Calculations on the (20-1) surface of Ca3AgSi3 in C2/m with DFT-r2SCAN (remark: on (20−1), next to Ca and Si, at a higher saddle than the lowest, with the bond at 1.26 Å) yield a r2SCAN transition-state energy for N2 dissociation of 0.90 eV.
Calculations on the (11-1) surface of ThHfO4 in P2/c (against: InP) with HSE06, as a correction to r2SCAN yield a HSE06-calculated ionization energy (IE) of 7.66 eV and a HSE06 electron affinity of 1.32 eV.
With HISS, we obtain for Y2Zn4ThO4S5 in P-4m2, tetragonal a computed HISS band gap of 4.01 eV and a computed Eg^dir − Eg (HISS) of 0.00 eV.
Calculations on W2As3TeSe3 in P312, trigonal with r2SCAN+rVV10 yield a K0 of 35 GPa.